{"formula": "Fe₄Pt₃Pd", "sg": "Cmmm, No. 65", "xc": "GGA-PBE", "longest Pd bond length in the first coordination shell [Å]": 2.723}
{"formula": "CuCo2BiO4", "sg": "C2/m", "case": "at 10 GPa", "xc": "GGA-PBEsol", "calculated band gap [eV]": 0.00}
{"formula": "In₃AlO₆", "sg": "Cm, No. 8", "xc": "GGA-PBEsol", "volume [Å³ per atom]": 12.1}
{"formula": "Si₃SnC₂", "sg": "P321, No. 150", "xc": "HSE", "calculated band gap [eV]": 1.51}
{"formula": "YSb2", "sg": "P6/mmm", "xc": "LDA", "remark": "doubtful", "electronic density of states near the Fermi level (within about 0.2 eV) [states/eV per atom]": 0.763, "Fermi velocity averaged over the Fermi surface [10⁵ m/s]": 5.850}
{"formula": "SnGe₅Si₂", "sg": "R3m, No. 160", "case": "-0.75% (0001) biaxial strain", "xc": "LDA", "volume [Å³ per atom]": 22.2}
{"formula": "VWN₂", "sg": "Pmm2, No. 25", "case": "uniaxially strained by -1.6% along [001]", "xc": "GGA-PBE", "volume [Å³ per atom]": 9.4}
{"formula": "BaMnAsCl", "sg": "Cm, No. 8", "xc": "HSE", "net magnetic moment μ [μ_B/atom]": 0.00}